{"compound": "Nb2Co2Pd", "space_group": "P4/mbm", "method": "r²SCAN", "resistivity times mean free path along worst axis [×10⁻¹⁶ Ω m²]": 21.7}
{"compound": "CeRhSb", "space_group": "Pnma", "method": "r²SCAN", "electrons per atom (filled shells, Sb 5s)": 1.4, "band centre from the Fermi level (filled shells, Sb 5s) [eV]": -9.76, "electrons per atom (filled shells, Sb 5p)": 3.4, "band centre from the Fermi level (filled shells, Sb 5p) [eV]": -3.17}
{"compound": "V3Mn2Al", "space_group": "P4mm", "method": "r²SCAN", "mean Bader charge (V) [e]": 0.39, "mean Bader charge (Mn) [e]": -0.67, "mean Bader charge (Al) [e]": 0.17}
{"compound": "EuNpO4(OH)·H2O", "space_group": "P-1", "system": "237Np Mössbauer spectrum", "method": "r²SCAN", "mean isomer shift against NpAl2 [mm/s]": -60}
{"compound": "LaCo2SbN", "space_group": "Cmcm", "method": "r²SCAN", "resistivity times mean free path along worst axis [×10⁻¹⁶ Ω m²]": 28.7}
{"compound": "Tl3AgTe2Se6", "space_group": "C2/m", "method": "HSE06", "calculated band gap [eV]": 0.10}
{"compound": "In8Ga", "space_group": "I4/mmm", "method": "r²SCAN", "nearest neighbours (In–In) [Å]": 3.20, "nearest neighbours (In–Ga) [Å]": 3.22}
{"compound": "CrFeNi2", "space_group": "P4/mmm", "method": "r²SCAN", "width of hyperbolic range [eV]": 0.00, "mean interband ε2 from 800 to 2500 nm": 42}
{"compound": "RuRh3Pt4", "space_group": "C2/m", "method": "r²SCAN", "formation energy [eV per atom]": 0.02}
{"compound": "FeIn2Te4", "space_group": "I-4", "method": "r2SCAN+rVV10 shifted to the HSE06 gap", "refractive index at long wavelengths": 2.82, "electronic permittivity": 7.93, "refractive index at 589 nm": 3.20, "birefringence at long wavelengths": 0.068, "birefringence at 589 nm": 0.209, "onset of direct absorption at 1 per μm [eV]": 1.97}
{"compound": "KBa4Np3O12", "space_group": "R-3", "method": "r2SCAN+U", "field gradient Vzz (K) [×10²¹ V/m²]": -1.08, "field gradient's asymmetry (K)": 0.00, "quadrupole coupling size (K) [MHz]": 1.58, "highest NQR line (K) [MHz]": 0.788}
{"compound": "MnGaSi", "space_group": "I4/mmm", "method": "r²SCAN", "electrons per atom (filled shells, Mn 3d)": 6.2, "band centre from the Fermi level (filled shells, Mn 3d) [eV]": -1.70, "electrons per atom (filled shells, Ga 4s)": 1.1, "band centre from the Fermi level (filled shells, Ga 4s) [eV]": -6.49, "electrons per atom (filled shells, Ga 4p)": 2.1, "band centre from the Fermi level (filled shells, Ga 4p) [eV]": -3.56}